Within PBEsol on HSE06 geometries, Pt on Si's site next to interstitial Li in diamond cubic Si (Fd-3m) (charge -1, spin 1, about Cs symmetry, nucleus: Si with 1 Pt at 2.35 Å, 3 Si at 2.35 to 2.40 Å and 1 Li at 2.69 Å, 2.35 Å from the atom with the most spin, mean of 2 alike) (remark: the ground state is unsure; sensitive to the k-mesh; rough, as it's sensitive to the k-mesh; the isotropic part lacks core polarization) is found to have an isotropic ²⁹Si hyperfine coupling a of -37.3 MHz and an axial ²⁹Si hyperfine coupling b (A∥ = a + 2b) of -7.02 MHz.

the aqueous cleavage of the Si-O bond of Si(OH)3-OSi(CH3)3 (a cluster model of a silylated oxide or low-k film) by water (helped by H3PO4) (3 further explicit waters, etchant at 1 mol/L, associative path) was studied in LC-ωPBE-D3(BJ)/SMD//B3LYP-D4 (remark: this method missed its lab check), where its Gibbs energy of the reactant complex relative to the separated reactants (25 °C) equals 19.4 kJ/mol, its Gibbs energy of the first transition state relative to the separated reactants (Si-O forms and H transfer, 25 °C) equals 75.1 kJ/mol, its Gibbs energy of the first intermediate relative to the separated reactants (adduct, 25 °C) equals 64.4 kJ/mol, its Gibbs energy of the second transition state relative to the separated reactants (2 H transfers, 25 °C) equals 75.5 kJ/mol, its Gibbs energy of the second intermediate relative to the separated reactants (adduct, 25 °C) equals 80.6 kJ/mol and its Gibbs energy of the product complex relative to the separated reactants (25 °C) equals 35.0 kJ/mol.

Within r²SCAN with semicore states, a Ga atom (bonded to 4 O at 1.79 to 1.87 Å) in amorphous Ga-Zn-O with Ga:Zn = 1:1 (defect-free, quenched sample 8) (remark: such values missed their lab check; a learned potential made the glass) is found to have a quadrupole coupling C_Q of ⁷¹Ga of 15.6 MHz.

A C atom (bonded to O and Mo, and to N of the surface; one of 2 alike) of intact adsorbed Mo(CO)6 on adsorbate-free β-Si<sub>3</sub>N<sub>4</sub>(0001) (coverage 0.67 per nm²) was studied in HSE06 ΔSCF on r²SCAN+rVV10 geometries (remark: not checked against measurements; the surface is metastable, as it has a lower form; at best metastable, as a reacted form is lower; less sure, as electrons probably drifted into a level that the hole pulls down), where its core-level C 1s binding-energy shift (relative to C bonded to O and Mo in gaseous hexacarbonylmolybdenum) equals -0.95 eV.

The complex formed by magnesium replacing gallium and nitrogen replacing oxygen (Mg<sub>Ga</sub>–N<sub>O</sub>) in β-gallium oxide (charge +3, at a 6-fold site of Ga and a 3-fold site of O, C1 symmetry, local vibrational mode: the highest of 2) was studied in PBEsol at r²SCAN's lattice (remark: its lab check passed, but had no case like this), where its harmonic wavenumber equals 1099 cm-1.

A neutral Be atom on Ga's site in clean GaN(11-20) (1.14 nm² cell) was studied in HSE06-D3(BJ)//r²SCAN+rVV10 (remark: r2SCAN+rVV10 missed its lab check; its electronic state is in doubt; may include the trapping of the dopant's carrier), where its segregation energy from the fifth atomic layer to the top atomic layer (negative if favourable) equals -1.64 eV, its segregation energy from the fifth atomic layer to the second atomic layer (negative if favourable) equals -0.89 eV, its segregation energy from the fifth atomic layer to the third atomic layer (negative if favourable) equals -0.15 eV and its segregation energy from the fifth atomic layer to the fourth atomic layer (negative if favourable) equals -0.05 eV.

Within r²SCAN+rVV10, the ligand transfer F* + SiCl4 → Cl* + SiFCl3, which hands Cl to a top Al atom (originally bonded to 5 F) on 5-coordinate surface site on α-AlF<sub>3</sub>(01-12) (1.92 nm² cell) (remark: not checked against measurements) is found to have an energy of the most strongly bound state found (relative to the separated reactants) of -1.37 eV.

The complex formed by vanadium replacing silicon and the silicon vacancy in 4H-silicon carbide (4H polytype, charge -1, spin 1, on the hexagonal site of Si and the quasi-cubic site of Si, about Cs symmetry, nucleus: Si with 4 C at 1.84 to 1.90 Å, 1.84 Å from the atom with the most spin, mean of 2 alike) was studied in hybrid DFT (HSE06), where its net spin on the atom (in its Voronoi cell) equals 0.011 electrons, its net s spin on the atom (in its PAW sphere) equals -0.003 electrons, its net p spin on the atom (in its PAW sphere) equals -0.005 electrons and its net d spin on the atom (in its PAW sphere) equals 0.010 electrons.

interstitial H in amorphous In-Nb oxide (In:Nb = 5:1) (charge +1, as a hydroxyl whose O is bonded to In at 2.15 Å, In at 2.20 Å, Nb at 2.52 Å, with the next O 2.03 Å from H) was studied in DFT (r2SCAN) (remark: a learned potential made the glass; this method's wavenumbers just missed their lab check), where its harmonic O-H stretch wavenumber equals 3463 cm-1, its O-H bond length equals 0.981 Å and its Bader charge of H equals 0.61 e.

Within HSE06 on r²SCAN geometries, an O atom (bonded to 1 Ga and 3 Zn; 3.06 Å from the defect) at interstitial H (charge +1; as a hydroxyl; nearest metals Zn at 2.2 Å, Zn at 2.4 Å, Ga at 2.4 Å, In at 2.7 Å and Zn at 2.8 Å) in amorphous mixed oxide of indium, gallium and zinc in the atomic proportions 1:3:6 (remark: such values missed their lab check; a learned potential made the glass) is found to have a quadrupole coupling C_Q of ¹⁷O of 3.90 MHz.

Within PBEsol on r²SCAN+rVV10 geometries, a free-standing (100) film of 8 cation layers cut from rock salt (Fm-3m) GaN (2×2 cell, with 2 H2O taken up on each face per 36 Å² cell) (remark: not checked against measurements; it may have no barrier to the lower form; only metastable) is found to have an energy relative to the bulk wurtzite (P63mc) phase and free H2O at 0 K of 698.1 meV per cation.

wurtzite GaN with Cr on 8.33% of the cation sites (stress-free, one quasi-random Ga44Cr4N48 cell, lowest unconstrained path found for polarization reversal in 48 formula units) was studied in r²SCAN+rVV10, where its volume per cation site (at the transition state) equals 23.24 Å³, its c/a ratio (at the transition state) equals 1.632 and its calculated band gap (at the transition state) equals 0.5 eV.